Calculated properties

Compound	Space group	Case	Method	Remark	ΔE_sub [eV]
NiAs-type titanium monosulfide	-	Br_S center, 1 in 18	r²SCAN	-	2.24
Mn2Co4AlGe	R-3m	Mg substituting for Mn, 1 in 8	SevenNet-0 (machine-learned potential)	-	0.43
Cu2ZnAlTe4	I-42m, #121	Cl_Te center, 1 in 16	MACE-MPA-0 (machine-learned potential)	-	-1.11
SnS2 (tin disulfide)	R-3m, #166	Hf_Sn center (site 2 of 2), 1 in 12	LDA	doubtful: it includes the strain energy of another functional's geometry	-3.04